First-principles data

compound & system & method & F_restoring on SiCl3 at t = 22.79 fs [eV/Å] & F_restoring on SiCl3 at t = 46.99 fs [eV/Å] & F_restoring on SiCl3 at t = 77.79 fs [eV/Å] & F_restoring on SiCl3 at t = 121.79 fs [eV/Å] & F_restoring on SiCl3 at t = 200.99 fs [eV/Å] \\
\hline
Si0.5Ge0.5(100)-(2×1):H surface (initially one H per dimer atom) with HCl added at a coverage of 4.9 nm⁻² & recoil ejection of SiCl3 from the surface, single trajectory, recoil energy 3.918 eV, whole SiCl3 group kicked along the outward surface normal, 1 Si–Ge bond to the surface, group's Si atom 1.18 Å below the topmost atom, 1.22 nm² cell, 0 K & r2SCAN molecular dynamics & 1.88 & 1.93 & 1.81 & 1.47 & 0.50 \\